r2SCAN predicts that orthorhombic MnPdS$_{4}$ (Imma) has a net magnetic moment μ of 0.00 μ_B/atom.
r2SCAN predicts that orthorhombic Ce$_{3}$Ni$_{2}$Sn$_{7}$ (Cmmm) has a net magnetic moment μ of 0.07 μ_B/atom.